Relaxed structures from a DFT study of Ag substituting for Si at the coincidence interface of Si-terminated CoSi2(111) with Ta-terminated WC-type TaN(0001)

They can include metastable forms and reference structures, such as a clean host or a free molecule. Learned potentials proposed many of the starting structures, and made any amorphous part.

A slab (AgCo35N36Si69Ta48), relaxed in r2SCAN with the first 45 atoms held:
189
Lattice="9.3964 3.255 0 -7.5171 6.51 0 0 0 37.41" pbc="T T F"
N -0.974 2.744 13.722
N -3.788 3.32 13.722
N 6.529 3.841 13.749
N 0.934 4.908 13.749
N -1.882 5.469 13.722
N -4.71 6.039 13.749
N -0.03 0.044 13.817
N 4.682 1.687 13.768
N 1.865 2.205 13.768
N 3.722 4.386 13.768
N 2.799 7.108 13.817
N -0.016 7.635 13.817
Ta -1.312 1.146 15.223
Ta 0.571 3.227 15.17
Ta -2.215 3.844 15.227
Ta -5.002 4.412 15.223
Ta 5.255 4.995 15.17
Ta -0.329 5.974 15.223
Ta -3.073 6.565 15.17
Ta 1.574 0.55 15.258
Ta 6.261 2.263 15.258
Ta 3.423 2.759 15.314
Ta 2.434 5.465 15.258
Ta 1.544 8.184 15.473
Si -0.207 0.553 17.38
Si 5.188 3.728 17.352
Si 1.702 3.803 17.352
Si 3.328 7.006 17.38
Si -0.368 7.228 17.38
Si -4.138 7.257 17.352
Si -2.215 3.844 17.686
Co -0.345 2.753 17.779
Co 7.234 2.831 17.846
Co -5.937 5.933 17.846
Co -2.204 6.009 17.779
Co 1.456 6.023 17.846
Co 5.302 6.026 17.779
Co 3.423 2.759 18.279
Si 1.526 1.652 18.813
Si -0.294 4.922 18.784
Si 7.155 4.897 18.784
Si -4.108 4.968 18.784
Si 3.413 4.956 18.813
Si -2.187 8.18 18.813
Si 1.544 8.184 18.778
Ta 1.543 0.589 6.506
Ta -1.275 1.131 6.505
Ta 6.243 2.217 6.506
Ta 3.423 2.76 6.504
Ta 0.605 3.302 6.502
Ta -2.215 3.845 6.5
Ta -5.035 4.388 6.505
Ta 5.302 4.929 6.503
Ta 2.483 5.473 6.506
Ta -0.335 6.016 6.505
Ta -3.155 6.558 6.502
Ta 1.544 8.185 6.511
N -0.022 0.045 7.984
N 4.676 1.676 7.98
N 1.858 2.216 7.98
N -0.962 2.758 7.977
N -3.782 3.303 7.977
N 6.555 3.844 7.98
N 3.735 4.387 7.98
N 0.918 4.93 7.98
N -1.901 5.473 7.977
N -4.721 6.015 7.98
N 2.795 7.101 7.985
N -0.02 7.643 7.985
Ta 1.543 0.589 9.412
Ta -1.275 1.13 9.409
Ta 6.243 2.216 9.412
Ta 3.423 2.759 9.41
Ta 0.605 3.301 9.405
Ta -2.215 3.844 9.401
Ta -5.036 4.388 9.409
Ta 5.301 4.929 9.405
Ta 2.483 5.473 9.412
Ta -0.334 6.016 9.409
Ta -3.154 6.558 9.405
Ta 1.544 8.184 9.424
N -0.024 0.041 10.88
N 4.677 1.679 10.866
N 1.86 2.213 10.866
N -0.964 2.755 10.858
N -3.784 3.306 10.857
N 6.554 3.842 10.863
N 3.732 4.386 10.866
N 0.92 4.93 10.862
N -1.897 5.473 10.857
N -4.722 6.017 10.863
N 2.793 7.104 10.88
N -0.017 7.643 10.88
Ta 1.541 0.589 12.331
Ta -1.28 1.123 12.32
Ta 6.244 2.214 12.331
Ta 3.423 2.759 12.331
Ta 0.607 3.297 12.304
Ta -2.215 3.844 12.299
Ta -5.039 4.396 12.32
Ta 5.297 4.929 12.304
Ta 2.485 5.475 12.331
Ta -0.325 6.014 12.321
Ta -3.152 6.562 12.304
Ta 1.544 8.184 12.376
Si -0.34 2.747 20.259
Si 7.189 2.76 20.268
Si -5.973 6.004 20.267
Si -2.203 6.012 20.259
Si 1.538 6.016 20.268
Si 5.297 6.021 20.259
Si 3.424 2.755 20.471
Co -4.088 4.93 21.03
Co -0.335 4.919 21.03
Co 7.175 4.929 21.03
Co 1.544 8.181 21.04
Co 1.509 1.65 21.072
Co 3.423 4.966 21.072
Co -2.178 8.161 21.072
Si -0.364 0.575 21.848
Si -2.215 3.84 21.835
Si 1.536 3.843 21.847
Si 5.309 3.845 21.846
Si -4.092 7.087 21.846
Si -0.312 7.077 21.849
Si 3.428 7.124 21.848
Si -4.09 4.925 23.349
Si -0.334 4.921 23.35
Si 7.181 4.924 23.349
Si 1.539 1.666 23.379
Si 3.426 4.931 23.379
Si -2.208 8.174 23.378
Si 1.545 8.179 23.363
Co -0.343 0.582 24.142
Co -2.214 3.837 24.12
Co 1.546 3.84 24.139
Co 5.306 3.836 24.139
Co -4.094 7.091 24.138
Co -0.328 7.085 24.142
Co 3.428 7.101 24.142
Si 7.181 2.746 24.895
Si -0.338 2.754 24.879
Si 3.425 2.751 24.89
Si -5.975 6.01 24.895
Si -2.213 6.002 24.879
Si 1.549 6.008 24.896
Si 5.307 6.008 24.88
Si -0.331 0.575 26.446
Si -2.213 3.833 26.422
Si 1.551 3.839 26.44
Si 5.307 3.827 26.44
Si -4.097 7.091 26.439
Si -0.331 7.093 26.447
Si 3.422 7.089 26.446
Co 3.426 2.748 27.194
Co 7.189 2.75 27.205
Co -0.33 2.751 27.181
Co -5.971 5.999 27.203
Co -2.217 6.003 27.182
Co 1.543 6.006 27.204
Co 5.306 5.997 27.184
Si 1.55 1.656 27.972
Si -4.087 4.909 27.959
Si -0.341 4.917 27.958
Si 3.418 4.918 27.973
Si 7.19 4.924 27.959
Si -2.208 8.177 27.971
Si 1.547 8.171 27.985
Si -0.296 2.728 29.481
Si 3.426 2.748 29.492
Si 7.194 2.797 29.511
Si -5.935 5.968 29.511
Si -2.215 6.045 29.482
Si 1.498 5.985 29.511
Si 5.268 5.979 29.482
Co -4.056 4.885 30.232
Co -0.379 4.897 30.231
Co 7.194 4.964 30.233
Co 1.576 1.629 30.254
Co 3.383 4.907 30.256
Co -2.2 8.213 30.254
Co 1.545 8.171 30.27
Si -0.327 0.576 30.897
Si 1.521 3.816 30.898
Si 5.304 3.86 30.899
Si -4.066 7.072 30.898
Si -0.338 7.087 30.895
Si 3.423 7.083 30.896
Ag -2.213 3.832 31.637

A slab (AgCo35N36Si69Ta48), relaxed in r2SCAN with the first 45 atoms held:
189
Lattice="9.3964 3.255 0 -7.5171 6.51 0 0 0 37.41" pbc="T T F"
N -0.974 2.744 13.722
N -3.788 3.32 13.722
N 6.529 3.841 13.749
N 0.934 4.908 13.749
N -1.882 5.469 13.722
N -4.71 6.039 13.749
N -0.03 0.044 13.817
N 4.682 1.687 13.768
N 1.865 2.205 13.768
N 3.722 4.386 13.768
N 2.799 7.108 13.817
N -0.016 7.635 13.817
Ta -1.312 1.146 15.223
Ta 0.571 3.227 15.17
Ta -2.215 3.844 15.227
Ta -5.002 4.412 15.223
Ta 5.255 4.995 15.17
Ta -0.329 5.974 15.223
Ta -3.073 6.565 15.17
Ta 1.574 0.55 15.258
Ta 6.261 2.263 15.258
Ta 3.423 2.759 15.314
Ta 2.434 5.465 15.258
Ta 1.544 8.184 15.473
Si -0.207 0.553 17.38
Si 5.188 3.728 17.352
Si 1.702 3.803 17.352
Si 3.328 7.006 17.38
Si -0.368 7.228 17.38
Si -4.138 7.257 17.352
Si -2.215 3.844 17.686
Co -0.345 2.753 17.779
Co 7.234 2.831 17.846
Co -5.937 5.933 17.846
Co -2.204 6.009 17.779
Co 1.456 6.023 17.846
Co 5.302 6.026 17.779
Co 3.423 2.759 18.279
Si 1.526 1.652 18.813
Si -0.294 4.922 18.784
Si 7.155 4.897 18.784
Si -4.108 4.968 18.784
Si 3.413 4.956 18.813
Si -2.187 8.18 18.813
Si 1.544 8.184 18.778
Ta 1.543 0.589 6.506
Ta -1.275 1.131 6.504
Ta 6.243 2.217 6.506
Ta 3.423 2.76 6.503
Ta 0.604 3.302 6.502
Ta -2.215 3.845 6.499
Ta -5.035 4.388 6.504
Ta 5.302 4.929 6.502
Ta 2.483 5.473 6.506
Ta -0.335 6.016 6.504
Ta -3.155 6.558 6.502
Ta 1.544 8.185 6.511
N -0.022 0.045 7.984
N 4.676 1.676 7.979
N 1.858 2.216 7.979
N -0.962 2.758 7.976
N -3.782 3.303 7.976
N 6.555 3.844 7.979
N 3.735 4.387 7.979
N 0.918 4.93 7.979
N -1.901 5.473 7.976
N -4.722 6.015 7.979
N 2.795 7.101 7.984
N -0.02 7.643 7.984
Ta 1.543 0.589 9.412
Ta -1.275 1.13 9.409
Ta 6.243 2.216 9.412
Ta 3.423 2.759 9.409
Ta 0.605 3.301 9.404
Ta -2.215 3.844 9.4
Ta -5.036 4.388 9.409
Ta 5.301 4.929 9.404
Ta 2.483 5.473 9.412
Ta -0.334 6.016 9.409
Ta -3.154 6.558 9.404
Ta 1.544 8.184 9.423
N -0.024 0.041 10.88
N 4.677 1.679 10.866
N 1.86 2.214 10.866
N -0.964 2.755 10.857
N -3.784 3.306 10.857
N 6.554 3.842 10.862
N 3.732 4.386 10.866
N 0.92 4.93 10.862
N -1.897 5.473 10.857
N -4.722 6.017 10.862
N 2.793 7.104 10.88
N -0.017 7.643 10.88
Ta 1.541 0.589 12.331
Ta -1.28 1.123 12.32
Ta 6.244 2.214 12.331
Ta 3.423 2.759 12.331
Ta 0.607 3.297 12.304
Ta -2.215 3.844 12.299
Ta -5.039 4.396 12.32
Ta 5.297 4.929 12.304
Ta 2.485 5.475 12.331
Ta -0.325 6.014 12.32
Ta -3.152 6.562 12.304
Ta 1.544 8.184 12.375
Si -0.341 2.75 20.258
Si 7.189 2.763 20.268
Si -5.972 6.006 20.268
Si -2.203 6.015 20.261
Si 1.537 6.017 20.268
Si 5.296 6.025 20.258
Si 3.423 2.76 20.471
Co -4.087 4.933 21.032
Co -0.336 4.92 21.032
Co 7.174 4.935 21.03
Co 1.544 8.183 21.036
Co 1.508 1.654 21.07
Co 3.423 4.97 21.072
Co -2.18 8.165 21.07
Si -0.364 0.577 21.842
Si -2.216 3.843 21.837
Si 1.536 3.847 21.846
Si 5.308 3.849 21.847
Si -4.094 7.091 21.848
Si -0.312 7.08 21.848
Si 3.428 7.128 21.847
Si 1.543 1.672 23.377
Si -4.09 4.931 23.353
Si -0.334 4.927 23.354
Si 3.425 4.936 23.379
Si 7.178 4.934 23.352
Si -2.21 8.182 23.378
Si 1.545 8.183 23.359
Co -0.343 0.588 24.128
Co -2.213 3.846 24.131
Co 1.545 3.845 24.137
Co 5.304 3.844 24.138
Co -4.092 7.097 24.137
Co -0.33 7.093 24.137
Co 3.427 7.108 24.139
Si -0.338 2.758 24.883
Si 3.425 2.756 24.895
Si 7.181 2.754 24.888
Si -5.976 6.019 24.888
Si -2.213 6.012 24.896
Si 1.547 6.014 24.889
Si 5.306 6.017 24.885
Si -0.335 0.586 26.431
Si -2.218 3.835 26.433
Si 1.544 3.844 26.441
Si 5.305 3.837 26.442
Si -4.095 7.108 26.434
Si -0.319 7.093 26.436
Si 3.432 7.103 26.444
Co 7.192 2.749 27.191
Co -0.34 2.751 27.188
Co 3.417 2.762 27.202
Co -5.973 6.023 27.192
Co -2.21 6.012 27.151
Co 1.561 6.015 27.198
Co 5.305 6.001 27.196
Si 1.541 1.675 27.973
Si -4.132 4.903 27.977
Si -0.287 4.901 27.978
Si 3.429 4.924 27.99
Si 7.184 4.916 27.965
Si -2.213 8.229 27.982
Si 1.553 8.183 27.971
Si -0.338 2.749 29.492
Si 3.418 2.769 29.5
Si 7.192 2.754 29.495
Si -5.974 6.02 29.494
Si 1.563 6.012 29.499
Si 5.299 6 29.499
Ag -2.208 6.01 29.584
Co 1.531 1.679 30.261
Co -4.178 4.875 30.331
Co -0.24 4.874 30.333
Co 3.428 4.927 30.284
Co 7.186 4.908 30.253
Co 1.562 8.189 30.258
Co -2.214 8.281 30.339
Si -0.333 0.584 30.897
Si 1.582 3.82 30.944
Si 5.308 3.875 30.94
Si 3.398 7.077 30.942
Si -2.214 3.752 30.973
Si -4.165 7.141 30.977
Si -0.253 7.133 30.978
